First-principles data

crystal & symmetry & system & method & calculated band gap [eV] \\
\hline
MnPtSe2 & P-3m1 & - & LDA & 0.00 \\
Sc2GaAlO6 & P-6m2 & -0.75% strain applied along the [1-100] axis & r2SCAN & 3.87 \\
MnGa2PbO6 & R-3 & at p = 3 GPa & PBEsol & 0.80 \\
Sn2Si3C4Ge & Cm & +2% biaxial strain in the (001) plane & PBEsol & 0.00 \\